Computed values

compound, system, functional, remark, oxygen-17 quadrupolar coupling C_Q [MHz]
amorphous InGaZnO4 of low density (4.75 g/cm³), "O atom (bonded to 1 In and 3 Ga; to 1 In and 2 Ga without the defect; 2.75 Å from the defect) at an O vacancy holding two H (charge 0; as two H on metals; the missing O was bonded to 2 In, 1 Ga and 1 Zn; nearest metals Zn at 2.0 Å, Ga at 2.4 Å, In at 2.5 Å, In at 2.5 Å and Ga at 3.3 Å)", HSE06 on r2SCAN geometries, such values missed their lab check; a learned potential made the glass, 3.13